First-principles data

NaCoRhF6 (P312), on the lattice of AgCoRhF6 by HSE06 → maximum local spin moment 2.647 μB, median of the optical transition energies 11.32 eV
HfNb2Pd15Si3 (Cmmm, orthorhombic), uniaxial [010] strain of +0.8% by BEEF-vdW → N(E) within ~0.4 eV of EF 0.654 states/eV per atom
Ag3Zn6Ga2BO12 (I222), +2.25% biaxial strain in the (010) plane by HSEsol → calculated smallest direct gap 1.574 eV
La2Hf2SiO9 (C2/m, monoclinic) by PBEsol (remark: doubtful) → orientationally averaged effective hole mass (harmonic average) 1.794 m0
Mn2Ir2Co2GaSi (P-4m2, tetragonal) by HSE03 → calculated electronic band gap 0.00 eV
RbCl3 (R-3m) by PBEsol+D3(BJ) → V/N 40.5 Å3/atom
HfZrPtS6 (P3m1, trigonal) by HSEsol → calculated electronic band gap 1.25 eV
C3Si (Pmma, orthorhombic), +3% equibiaxial strain in (001) by HSE06 → maximum distance from C to its first-shell neighbors 1.838 Å, (001) out-of-plane strain -1.285 %